Calculated properties

- HfAg2Rb2Te4 [C2/m], (001) plane strained biaxially by -1%: r²SCAN E_strained − E_unstrained 1.391 meV per atom, ⟨σ∥⟩ (tension positive) -0.674 GPa
- Zn2Rh3Ba [P6/mmm], (0001) plane strained biaxially by -2.4%: GGA-PBEsol E_strained − E_unstrained 15.29 meV per atom, ⟨σ∥⟩ (tension positive) -5.715 GPa
- Zr3TiSSe7 [P3m1], (0001) biaxial strain, ε∥ = +3.6%, ε⊥ = 0: HSE06+D3 (remark: doubtful: two programs disagree under rVV10) E_strained − E_unstrained 26.55 meV per atom
- Fe3CrLi4O8 [P2/m], (001) plane strained biaxially by -2.4%: rigid-ion Morse (force field) E_strained − E_unstrained 13.27 meV per atom, ⟨σ∥⟩ (tension positive) -10.66 GPa
- GaSrSiH [P3m1], (10-10) biaxial strain, ε∥ = +2.4%, ε⊥ = 0: GGA-PBEsol E_strained − E_unstrained 7.301 meV per atom, ⟨σ∥⟩ (tension positive) 2.848 GPa
- CoFeSi [P3m1], (11-20) biaxial strain, ε∥ = +2%, ε⊥ = 0: PET-OMat-S (machine-learned potential) E_strained − E_unstrained 11.93 meV per atom, ⟨σ∥⟩ (tension positive) 8.373 GPa
- fcc Ar [Fm-3m], +0.8% biaxial strain in the (111) plane: r2SCAN+D3(BJ) E_strained − E_unstrained 0.105 meV per atom, ⟨σ∥⟩ (tension positive) 0.055 GPa
- SnZrSi2O8 [I-4], (001) plane strained biaxially by -3%: SevenNet-0 (machine-learned potential) E_strained − E_unstrained 23.07 meV per atom, ⟨σ∥⟩ (tension positive) -12.20 GPa
- Cd2Al2Se3Te2 [P-3m1], -3% biaxial strain in the (0001) plane: PET-MAD-S 1.6+D3(BJ) (machine-learned potential) E_strained − E_unstrained 16.10 meV per atom, ⟨σ∥⟩ (tension positive) -3.291 GPa
- Zr2TaNbGe2 [Immm], +1.2% biaxial strain in the (001) plane: GGA-PBEsol E_strained − E_unstrained 5.303 meV per atom, ⟨σ∥⟩ (tension positive) 3.849 GPa
- Al6ScMg [P4/mmm], (001) plane strained biaxially by +1%: r²SCAN (remark: doubtful) E_strained − E_unstrained 2.186 meV per atom
- CdHgS2 [R3m], -0.75% biaxial strain in the (10-10) plane: Stillinger-Weber (force field) E_strained − E_unstrained 1.070 meV per atom, ⟨σ∥⟩ (tension positive) -0.921 GPa
- Ga4CoSc5 [P4/mmm], (001) plane strained biaxially by -3%: GGA-PBEsol (remark: doubtful) E_strained − E_unstrained 7.218 meV per atom
- TaSSe, two-dimensional crystal, uniaxially strained by +1% along a shortest lattice vector: PET-OMat-S (machine-learned potential) E_strained − E_unstrained 0.622 meV per atom, in-plane uniaxial stress (+ tensile, − compressive) 0.643 N/m
- SnC [P63mc], -1.6% uniaxial strain parallel to [11-20]: SevenNet-0 (machine-learned potential) E_strained − E_unstrained 2.669 meV per atom, uniaxial stress σ (positive in tension) -3.252 GPa
- MnGa4CuSe8 [R3m], (0001) plane strained biaxially by +3%: SevenNet-0 (machine-learned potential) E_strained − E_unstrained 13.48 meV per atom, ⟨σ∥⟩ (tension positive) 3.199 GPa
- CaYZn2Ga2 [P-3m1], +2% biaxial strain in the (0001) plane, other dimensions held: PET-MAD-S 1.6 (machine-learned potential) E_strained − E_unstrained 8.627 meV per atom, ⟨σ∥⟩ (tension positive) 3.160 GPa
- IrCo4 [C2/m], -2.4% uniaxial strain along [100]: PET-OMat-S (machine-learned potential) E_strained − E_unstrained 6.501 meV per atom, uniaxial stress σ (positive in tension) -7.523 GPa
- ReV [P21/m], [010], [100] shear strain component = +1.5%: PET-OMat-S (machine-learned potential) E_strained − E_unstrained 1.280 meV per atom, shear stress component 1.917 GPa
- Zn4SiGe3O12 [Cm], +3% biaxial strain in the (010) plane, other dimensions held: r²SCAN E_strained − E_unstrained 6.152 meV per atom, ⟨σ∥⟩ (tension positive) 2.525 GPa
- ordered Hf0.5Ti0.5Si2 [F222], (001) plane strained biaxially by -1.2%: r²SCAN (remark: doubtful) E_strained − E_unstrained 4.686 meV per atom
- NiPtCo2 [P4/mmm], (001) plane strained biaxially by -2.4%: EAM (force field) E_strained − E_unstrained 7.358 meV per atom, ⟨σ∥⟩ (tension positive) -4.513 GPa
- Sn3Ge3Se5Te [P4mm], (001) plane strained biaxially by +0.8%: GGA-PBEsol E_strained − E_unstrained 1.386 meV per atom, ⟨σ∥⟩ (tension positive) 1.226 GPa
- SnCu2Te3 [Imm2], (010) biaxial strain, ε∥ = +1.5%, ε⊥ = 0: HISS E_strained − E_unstrained 4.712 meV per atom, ⟨σ∥⟩ (tension positive) 1.688 GPa
- beta-MoSi2, (10-10) plane strained biaxially by +0.8%: BEEF-vdW E_strained − E_unstrained 2.450 meV per atom, ⟨σ∥⟩ (tension positive) 3.804 GPa
- HfTiMo2O10 [P-1], +2.4% uniaxial strain along [001]: r2SCAN+rVV10 E_strained − E_unstrained 6.629 meV per atom, uniaxial stress σ (positive in tension) 6.180 GPa
- Ga3AlMg4Ba4 [I4mm], +0.75% uniaxial strain parallel to [110]: PET-OMat-S (machine-learned potential) E_strained − E_unstrained 0.227 meV per atom, uniaxial stress σ (positive in tension) 0.308 GPa
- ordered Sn0.4Ge0.6Se [Immm], (001) plane strained biaxially by -3%: GGA-PBEsol E_strained − E_unstrained 17.65 meV per atom, ⟨σ∥⟩ (tension positive) -3.914 GPa
- zinc-blende HgSe [F-43m], +1.5% shear strain between [001] and [110]: GGA-PBEsol E_strained − E_unstrained 0.415 meV per atom, shear stress component 0.321 GPa
- ordered PbSe0.5S0.5 [P4/mmm], [001], [110] shear strain component = +1.5%: r²SCAN E_strained − E_unstrained 0.375 meV per atom, shear stress component 0.286 GPa
- AgAlS2 [Pna21], -1.5% uniaxial strain along [001]: r²SCAN E_strained − E_unstrained 1.230 meV per atom, uniaxial stress σ (positive in tension) -1.213 GPa
- hcp Al, [0001], [11-20] shear strain component = +5.4%: MEAM (force field) E_strained − E_unstrained 4.065 meV per atom, shear stress component 1.439 GPa